Simulation summary

According to r²SCAN molecular dynamics, the recoil ejection of GeCl from the surface of slab of Si0.5Ge0.5(100)-(2×1) with one Cl at each end of every surface dimer (kick 50° from the outward normal at a random open azimuth to the group GeCl as a whole, which has 2 Ge-Ge and 1 Ge-Si bonds to the surface and whose Ge lies 2.05 Å below the highest atom, 1.22 nm² cell at 0 K, one trajectory after a recoil of 8.153 eV) has a kinetic energy of the GeCl along the normal (at 22.01 fs) of 2.75 eV, a kinetic energy of the GeCl along the normal (at 48.74 fs) of 1.56 eV, a kinetic energy of the GeCl along the normal (at 77.84 fs) of 1.30 eV, a kinetic energy of the GeCl along the normal (at 111.41 fs) of 1.23 eV, a kinetic energy of the GeCl along the normal (at 149.15 fs) of 1.16 eV and a kinetic energy of the GeCl along the normal (at 180.83 fs) of 1.17 eV.